At the PET-OMat-S (machine-learned potential) level, Ru3CoNi4 (space group P4/mmm) shows a bulk modulus B<sub>0</sub> of 224 GPa.
According to DFT-PBEsol, MgZnLa2Ge2 (space group Immm) has a bulk modulus B<sub>0</sub> of 61 GPa.
At the DFT-PBEsol level, Rh<sub>8</sub>Cu (space group I4/mmm) shows a bulk modulus B<sub>0</sub> of 276 GPa.
At the SevenNet-0 (machine-learned potential) level, NiAuIn (space group Imma) (remark: doubtful: it relaxed to a cell whose proportions differ from the given one's by over 8%) shows a bulk modulus B<sub>0</sub> of 100 GPa.
At the SevenNet-l3i5 (machine-learned potential) level, Nb<sub>5</sub>Mo<sub>4</sub>Fe (space group P4/mmm) shows a bulk modulus B<sub>0</sub> of 204 GPa.
At the PET-OMat-S (machine-learned potential) level, ordered Ga<sub>0.75</sub>Al<sub>0.25</sub>P<sub>0.25</sub>As<sub>0.75</sub> (space group P3m1) shows a bulk modulus B<sub>0</sub> of 65 GPa.
At the MACE-MPA-0 (machine-learned potential) level, In<sub>3</sub>Te<sub>2</sub>S<sub>2</sub> (space group C2/m) shows a bulk modulus B<sub>0</sub> of 39 GPa.
According to MACE-MPA-0 (machine-learned potential), Cs<sub>4</sub>SnO<sub>4</sub> (space group C2/m) (remark: doubtful: it relaxed to a cell whose proportions differ from the given one's by over 8%) has a bulk modulus B<sub>0</sub> of 16 GPa.
According to rev-vdW-DF2, TiAg (space group Pm-3m) has a bulk modulus B<sub>0</sub> of 117 GPa.
At the DFT-PBEsol level, MgIn<sub>2</sub>GeN<sub>4</sub> (space group I-42m) shows a bulk modulus B<sub>0</sub> of 144 GPa.
According to DFT-r2SCAN, IrRu<sub>4</sub>Ni<sub>3</sub> (space group P2/m) has a bulk modulus B<sub>0</sub> of 294 GPa.
According to SevenNet-l3i5 (machine-learned potential), rock-salt uranium monoantimonide has a bulk modulus B<sub>0</sub> of 69 GPa. In experiments on USb (Fm-3m), the bulk modulus is 73 GPa.
At the PET-MAD-S 1.6 (machine-learned potential) level, BaLaS<sub>2</sub>Br (space group P4/nmm) shows a bulk modulus B<sub>0</sub> of 34 GPa.
According to rVV10, HfPt<sub>2</sub>Se<sub>3</sub>Te<sub>3</sub> (space group P3m1) has a bulk modulus B<sub>0</sub> of 44 GPa.
According to DFT-PBEsol, NbRuFeIn (space group F-43m) has a bulk modulus B<sub>0</sub> of 222 GPa.
According to DFT-PBEsol, Ca<sub>2</sub>LaPt<sub>2</sub>PdSn<sub>3</sub> (space group Amm2) has a bulk modulus B<sub>0</sub> of 90 GPa.
According to DFT (LDA), Sr2AsCl (space group R-3m) has a bulk modulus B<sub>0</sub> of 39 GPa.
At the SevenNet-0 (machine-learned potential) level, Cs2LuScTe4 (space group R-3m) shows a bulk modulus B<sub>0</sub> of 23 GPa.
At the DFT-r2SCAN level, Pd<sub>7</sub>Cu (space group Fmmm) shows a bulk modulus B<sub>0</sub> of 182 GPa.
At the DFT-r2SCAN level, Pu<sub>4</sub>LaCo<sub>3</sub> (space group I4/mcm) (remark: doubtful) shows a bulk modulus B<sub>0</sub> of 49 GPa.
At the PET-MAD-S 1.6 (machine-learned potential) level, RbKHgTe (space group F-43m) shows a bulk modulus B<sub>0</sub> of 15 GPa.
At the GAM level, Ag2CdSiSSe3 (space group Cm) shows a bulk modulus B<sub>0</sub> of 40 GPa.
According to GFN1-xTB (tight binding), WCo<sub>3</sub>Si<sub>5</sub> (space group I-4m2) has a bulk modulus B<sub>0</sub> of 171 GPa.
According to WC, MgTiGa2 (space group P4/mmm) has a bulk modulus B<sub>0</sub> of 91 GPa.